We ran r²SCAN+rVV10//rev-vdW-DF2 on MoOI4 adsorbed on the Mo(321) surface (remark: the same calculation in rev-vdW-DF2 missed its lab check on binding energies; some starts fell apart, so it may be short-lived) and found that its adsorption free energy in the harmonic approximation at 200 °C and 10 Pa is -7.83 eV, its adsorption free energy in the harmonic approximation at 300 °C and 10 Pa is -7.54 eV and its adsorption free energy in the harmonic approximation at 400 °C and 10 Pa is -7.25 eV.